{"formula": "TaWPd6", "sg": "Cmmm, orthorhombic", "xc": "PET-OMat-S (machine-learned potential)", "aggregate shear-wave velocity VS [km/s]": 2.419, "Debye characteristic temperature from elastic data [K]": 325.2}